Computed values

r2SCAN+rVV10 predicts that zinc-blende-type GaN alloyed with Li and Ti at cation fractions of 12.5% and 25%, respectively (stress-free, one quasi-random Ga30Ti12Li6N48 cell) has a V per cation of 23.13 Å^3.
r2SCAN+rVV10 gives Be+Hf co-substituted rocksalt GaN (cation-site fractions: 16.7% Be, 16.7% Hf) (stress-free, one quasi-random Ga32Be8Hf8N48 cell) a V per cation of 19.59 Å^3.
r2SCAN+rVV10 gives Pca2₁ HfO2:C (1.56% anion-site substitution, 1.56% of O sites vacant for charge compensation) (stress-free, Hf32CO62 cell, lowest unconstrained path found for polarization reversal in 32 formula units) a volume per cation site (TS) of 33.22 Å^3 and a computed bandgap energy (at the transition state) of 3.48 eV.
r2SCAN+rVV10 predicts that Pca2₁ Hf0.5Zr0.5O2 with 3.12% Sr on cation sites, compensated by vacancies on 1.56% of O sites ((001) film at +2% biaxial strain, one quasi-random Zr16Hf15SrO63 cell, uniform polarization reversal with the polar and spacer layers swapping roles) has a volume per cation site (TS) of 34.94 Å^3 and a computed bandgap energy (at the transition state) of 4.01 eV.
r2SCAN+rVV10 predicts that wz-AlN:In,Y with 12.5% In and 12.5% Y as percentages of all cation sites (stress-free, one quasi-random Al36In6Y6N48 cell, uniform polarization reversal through the layered hexagonal structure) has a volume per cation site (TS) of 22.45 Å^3, a c/a ratio in the transition-state geometry of 1.286 and a computed bandgap energy (at the transition state) of 2.39 eV.
r2SCAN+rVV10 predicts that Pca2₁ HfO2 with 6.25% La on cation sites, compensated by vacancies on 1.56% of O sites ((111) film at 0% biaxial strain, one quasi-random Hf30La2O63 cell, lowest unconstrained path found for polarization reversal in 32 formula units) (remark: the saddle is unconfirmed) has a volume per cation site (TS) of 33.91 Å^3 and a computed bandgap energy (at the transition state) of 4.57 eV.
r2SCAN+rVV10 gives Tb-doped tetragonal (P42/nmc) Hf0.5Zr0.5O2 with Tb on 18.8% of cation sites and compensating vacancies on 4.69% of O sites (stress-free, one quasi-random Hf13Zr13Tb6O61 cell) (remark: the tetragonal cell is distorted, and is tetragonal only on average; nearer to cubic than to tetragonal) a V per cation of 34.00 Å^3.
r2SCAN+rVV10 predicts that wz-AlN:Ca,Sn with 12.5% Ca and 12.5% Sn as percentages of all cation sites (stress-free, one quasi-random Al36Ca6Sn6N48 cell, lowest unconstrained path found for polarization reversal in 48 formula units) has a volume per cation site (TS) of 23.70 Å^3, a c/a ratio in the transition-state geometry of 1.596 and a computed bandgap energy (at the transition state) of 1.71 eV.
r2SCAN+rVV10 gives wz-AlN:In,Y with 8.33% In and 8.33% Y as percentages of all cation sites (stress-free, one quasi-random Al40In4Y4N48 cell, lowest unconstrained path found for polarization reversal in 48 formula units) a volume per cation site (TS) of 22.89 Å^3, a c/a ratio in the transition-state geometry of 1.597 and a computed bandgap energy (at the transition state) of 3.10 eV.
r2SCAN+rVV10 predicts that zinc-blende-type GaN alloyed with Mg and W at cation fractions of 6.25% and 2.08%, respectively (stress-free, one quasi-random Ga44Mg3WN48 cell) has a V per cation of 22.92 Å^3.
r2SCAN+rVV10 predicts that Al,Ta:Hf0.5Zr0.5O2, orthorhombic Pbcn, 6.25% Al + 6.25% Ta on cation sites (clamped to the polar phase's (001) plane at -2% biaxial strain, in its own lowest orientation, one quasi-random Hf14Zr14Al2Ta2O64 cell) has a V per cation of 35.58 Å^3 and a mean of the two in-plane normal stresses (positive in tension) of -1.0 GPa.
r2SCAN+rVV10 gives layered hexagonal (held flat) AlN with Y on 8.33% of the cation sites (clamped to the wurtzite phase's (0001) plane at +3% biaxial strain, one quasi-random Al44Y4N48 cell) a V per cation of 20.07 Å^3, a ratio of the c to the a lattice parameter of 1.336 and a mean of the two in-plane normal stresses (positive in tension) of -12.3 GPa.
r2SCAN+rVV10 gives layered hexagonal (held flat) ZnO with Se on 8.33% of the anion sites (stress-free, Zn48O44Se4 cell) a V per cation of 24.11 Å^3 and a ratio of the c to the a lattice parameter of 1.352.
r2SCAN+rVV10 predicts that wz-GaN:Zn,Ge with 12.5% Zn and 12.5% Ge as percentages of all cation sites (stress-free, one quasi-random Ga36Zn6Ge6N48 cell, lowest unconstrained path found for polarization reversal in 48 formula units) has a volume per cation site (TS) of 23.26 Å^3, a c/a ratio in the transition-state geometry of 1.646 and a computed bandgap energy (at the transition state) of 1.32 eV.
r2SCAN+rVV10 predicts that rock salt GaN with Mg on 8.33% of the cation sites and Ge on 8.33% of the cation sites (stress-free, one quasi-random Ga40Mg4Ge4N48 cell) has a V per cation of 18.71 Å^3.
r2SCAN+rVV10 gives antipolar orthorhombic (Pbca) ZrO2 with Sr on 6.25% of the cation sites and compensating vacancies on 3.12% of the O sites (clamped to the polar phase's (001) plane at -2% biaxial strain, in its own lowest orientation, one quasi-random Zr30Sr2O62 cell) a V per cation of 34.03 Å^3 and a mean of the two in-plane normal stresses (positive in tension) of -2.4 GPa.